Q: What does DFT-HSE06 give for S on N's site next to Sc on Al's site in wurtzite AlN [P63mc] (charge 0, spin 1/2, about Cs symmetry, nucleus: Al with 3 N at 1.85 to 1.87 Å and 1 S at 2.19 Å, 3.71 Å from the atom with the most spin, mean of 2 alike) (remark: rough, as it's sensitive to the k-mesh; the isotropic part lacks core polarization)?
A: The smallest-magnitude principal value of the ²⁷Al hyperfine tensor is 7.73 MHz, the ²⁷Al principal hyperfine constant A$_{ii}$ (middle in magnitude) is 8.14 MHz and the largest-magnitude principal value of the ²⁷Al hyperfine tensor is 11.3 MHz.

Task: estimate the DFT-HSE06 result for the Zr$_\text{Al}$–Cl$_\text{O}$ center in α-Al$_{2}$O$_{3}$ [No. 167] (charge +1, spin 1/2, about C1 symmetry, nucleus: Al with 5 O at 1.77 to 2.03 Å and 1 Cl at 2.13 Å, 4.09 Å from the atom with the most spin) (remark: the isotropic part lacks core polarization).
Answer: smallest-magnitude principal value of the ²⁷Al hyperfine tensor 28.8 MHz, ²⁷Al principal hyperfine constant A$_{ii}$ (middle in magnitude) 29.0 MHz and largest-magnitude principal value of the ²⁷Al hyperfine tensor 34.2 MHz